DFT results

## GeNa2O4Zn (Pc), nitrogen replacing oxygen (site 1 of 4), 1/16 substitution
hybrid DFT (HSE06) results
calculated largest Eg near the Fermi energy: 2.751 eV
calculated ε(lowest unoccupied) − ε(highest occupied): 2.751 eV
total spin magnetic moment of the cell: 1 μ_B
largest on-site spin moment: 0.664 μ_B

## AlInIr6 (P4/mmm), gold replacing iridium (next to 4 In and 8 Ir), 1/24 substitution
DFT (r2SCAN) results
energy of substitution: 0.1 eV

## Fe3Ta2Zr(110) surface (P4/mmm), slab thickness = 8.6 Å
SevenNet-l3i5 (machine-learned potential) results
surface energy: 1.7 J m⁻²

## GeC2Sn3Si2 (P1)
DFT (PBEsol) results
E_f: 0.4 eV/atom

## RuPt6Pd (P4/mmm), neutral Pt vacancy (next to 8 Pt and 4 Ru), 32-atom cell
DFT (PBEsol) results
density of states N(E) averaged over approximately EF ± 0.4 eV: 1.299 states/eV per atom

## In6GaPAs6 (Cm)
B3LYP results
calculated largest Eg near the Fermi energy: 0.429 eV
calculated ε(lowest unoccupied) − ε(highest occupied): 0.429 eV

## Ga2MgPd4Sc(10-10) surface (R-3m), slab thickness = 5.1 Å
optPBE-vdW results
work function: 4.1 eV

## CaZnPH (R-3m), (11-20) surface, 8.0 Å film
DFT (PBEsol) results
surface energy: 0.8 J m⁻²